Calculated properties

| Compound | Symmetry | Theory | Remark | Result |
|---|---|---|---|---|
| Pt(111) [Fm-3m] on a SrBi2O4(100) [C2/m] substrate | - | r2SCAN+rVV10 | this method failed a lab check: work of separation | work of separation 1.04 J m-2 |
| P-31m Ta2N(10-10) on Pnma Co2Si(001) | - | r2SCAN+rVV10 | - | work of separation 3.89 J m-2; shortest interfacial contact distance 1.91 Å; contact potential difference -0.569 eV |
| NaCl(110) [Fm-3m] covered by GaAs(110) [F-43m], coincidence cell 3 | - | r2SCAN+rVV10 with HSE06 band edges | - | valence band offset Ev(GaAs) − Ev(NaCl) 4.06 eV; conduction band offset Ec(GaAs) − Ec(NaCl) -1.31 eV |
| Ag7Cu13 | P1, #1 | r2SCAN meta-GGA | - | incompressibility 132 GPa |
| PtO2 (2L) | - | r2SCAN+rVV10 | this method failed a lab check: normal stiffness | out-of-plane interlayer force constant per unit area 136 GPa/nm |
| MoP(10-11) [P-6m2]/Ga2O3(100) [C2/m] | - | r2SCAN+rVV10 with HSE06 band edges | this method failed a lab check: a barrier's change between two metals on one substrate | n-type Schottky barrier height 0.370 eV; p-type Schottky barrier height 3.80 eV |
| R-3c NdAlO3(11-20) on Fd-3m Si(110), fit 2 | - | r2SCAN+rVV10 with HSE06 band edges | 4f levels left out | valence band offset Ev(NdAlO3) − Ev(Si) -3.90 eV; conduction band offset Ec(NdAlO3) − Ec(Si) 0.657 eV |
| I4/mmm In(110) on Pm-3m Cu3Au(100) | - | r2SCAN+rVV10 | - | work of separation 2.21 J m-2; shortest interfacial contact distance 2.62 Å; contact potential difference -0.499 eV |
| Al3Ti–a-Al2O3 interface | - | r2SCAN meta-GGA | a learned potential made the glass | metal work function after separation from the dielectric 4.16 eV; rigid work of separation 1.55 J m-2 |
| I-42d AgGaS2(101) on I-42d AgAlS2(101) | - | r2SCAN+rVV10 | - | work of separation 1.35 J m-2; shortest interfacial contact distance 2.25 Å; interface dipole -0.395 eV |
| MgTi4N5 | Immm | r2SCAN meta-GGA | - | formation energy -1.80 eV per atom |
| Lu3Mo–a-ZrO2 interface | - | r2SCAN meta-GGA | a learned potential made the glass; this method failed a lab check: effective work function on HfO₂ | effective work function of the metal on the dielectric 3.60 eV |
| Pm-3m ErMg(110) on Cc Cu2GeS3(010) | - | r2SCAN+rVV10 | - | shortest interfacial contact distance 2.61 Å; interface dipole -0.946 eV |
| GaAs(110) [F-43m] covered by AgAuF4(110) [I4/mcm] | - | r2SCAN+rVV10 with HSE06 band edges | - | valence band offset Ev(AgAuF4) − Ev(GaAs) -1.77 eV; conduction band offset Ec(AgAuF4) − Ec(GaAs) -0.775 eV |
| PtSi(011) [Pnma]/B2O3(01-11) [P3121] | - | r2SCAN+rVV10 with HSE06 band edges | this method failed a lab check: a barrier's change between two metals on one substrate | n-type Schottky barrier height 2.94 eV; p-type Schottky barrier height 5.57 eV |
| ZnSiO3(110) [C2/c] covered by CdO(100) [Fm-3m] | - | r2SCAN+rVV10 with HSE06 band edges | - | valence band offset Ev(CdO) − Ev(ZnSiO3) 2.14 eV; conduction band offset Ec(CdO) − Ec(ZnSiO3) -2.54 eV |
| Pd2Si on BP(001) | - | r2SCAN meta-GGA | - | interfacial energy per unit area (γ_int) 1.06 J m-2 |
| SrSnO3/PbHfxTi1−xO3 (x = 0.75), strained to KNbO3 (001) | - | a dielectric-dependent hybrid + SOC | - | valence band offset Ev(SrSnO3) − Ev(PbHf0.75Ti0.25O3) -1.60 eV; calculated band gap of SrSnO3 4.49 eV; calculated band gap of PbHf0.75Ti0.25O3 3.01 eV |
| P-3m1 SnS2(0001) on P42/nmc ZrO2(101) | - | r2SCAN+rVV10 | - | work of separation 0.471 J m-2; shortest interfacial contact distance 3.03 Å; interface dipole -0.579 eV |
| amorphous Sc0.8Al0.2O1.5 on GaN | - | r2SCAN with hybrid band edges | a learned potential made the glass; this method failed a lab check: barrier for electrons | conduction band discontinuity (barrier for electrons) 1.94 eV |
| Mo2N(001) [I41/amd] on a ScNiSb(100) [F-43m] substrate | - | r2SCAN+rVV10 | this method failed a lab check: work of separation | work of separation 2.66 J m-2 |
| BN(0001) [P63/mmc] covered by Li2ZrF6(10-11) [P-31m] | - | r2SCAN+rVV10 with HSE06 band edges | - | valence band offset Ev(Li2ZrF6) − Ev(BN) -5.01 eV; conduction band offset Ec(Li2ZrF6) − Ec(BN) -1.55 eV |
| ScAs(100) [Fm-3m] on a Sr2TiO4(001) [I4/mmm] substrate, coincidence cell 2 | - | r2SCAN+rVV10 | this method failed a lab check: work of separation | work of separation 0.785 J m-2 |
| Nb(110) on Ca-terminated orthorhombic perovskite-type CaZrO3(010) | - | r2SCAN+rVV10 | - | film–substrate separation 2.39 Å |